{"compound": "InAlPSb", "space_group": "P222_1", "method": "mBEEF", "hole mass (harmonic mean over directions) [m_e]": 0.180}
{"compound": "In2HfBr6", "space_group": "C2/m", "method": "GAM", "remark": "doubtful", "hole mass (harmonic mean over directions) [m_e]": 1.737}
{"compound": "Al3InGa2As2P4", "space_group": "C2", "method": "DFT-r2SCAN", "hole mass (harmonic mean over directions) [m_e]": 0.280, "highest zone-centre vibration of the computed cell [cm⁻¹]": 435.4, "energy of mixing from In2GaAsP2 and Al2GaAsP2 in the I-4m2 structure [meV/atom]": 3.232}
{"compound": "BeMg3S4", "space_group": "P-43m", "method": "DFT (LDA)", "hole mass (harmonic mean over directions) [m_e]": 0.702, "shear modulus (Hill average) [GPa]": 25.30, "Young's modulus (Hill average) [GPa]": 67.71, "elastic constant C11 [GPa]": 90.55, "elastic constant C12 [GPa]": 59.36, "elastic constant C44 [GPa]": 35.00}